rev-vdW-DF2 predicts that cyclo[CH(SiI$_{3}$)CHCHCHCH]* → cyclo[CH(SiI$_{2}$)CHCHCHCH]* + I* on the Si-terminated (110) surface of Mo$_{5}$Si$_{3}$ (remark: an earlier saddle may be higher) has an I–Si distance in the transition state, breaking bond of 3.25 Å, an imaginary frequency of the transition state (magnitude, rigid slab) of 13 1/cm, a net charge on the adsorbate at the saddle point (Bader partitioning) of -1.51 e and a ZPE(TS) − ZPE(reactant state) of -0.03 eV.